{"compound": "HfRu(110)/PbSe(100)", "method": "r2SCAN+rVV10", "remark": "this method failed a lab check: work of separation", "work of separation [J/m²]": 2.26}
{"compound": "Ru(0001)/LaAlO3(10−14) interface", "method": "r2SCAN+rVV10", "remark": "this method failed a lab check: a work of adhesion's change between two substrates", "work of separation [J/m²]": 1.47, "work of adhesion (at most twice the metal's surface energy) [J/m²]": 1.47, "contact angle [degrees]": 123}
{"compound": "SrMg(110)/ZnTe(110)", "method": "r2SCAN+rVV10", "remark": "this method failed a lab check: work of separation", "work of separation [J/m²]": 1.30}
{"compound": "NiSb(10-10)/Hf2Te(001)", "method": "r2SCAN+rVV10", "work of separation [J/m²]": 1.16, "shortest distance across [Å]": 2.86, "contact potential [eV]": 1.24}
{"compound": "I4/mmm NbPd3(001) on I-4 Cu2ZnSnS4(100)", "method": "r2SCAN+rVV10", "remark": "this method failed a lab check: work of separation", "work of separation [J/m²]": 2.66}
{"compound": "SrZnO2(100)/trigonal La2O3(0001), fit 2", "method": "r2SCAN+rVV10", "work of separation [J/m²]": 0.791, "shortest distance across [Å]": 2.04, "interface dipole [eV]": 0.0826}
{"compound": "Li(110)/YFeO3(100)", "method": "r2SCAN+rVV10", "remark": "this method failed a lab check: work of separation", "work of separation [J/m²]": 2.00}
{"compound": "Fm-3m NbN(100) on Fm-3m TiN(100), fit 2", "method": "r2SCAN+rVV10", "work of separation [J/m²]": 1.14, "shortest distance across [Å]": 2.02, "contact potential [eV]": 0.370}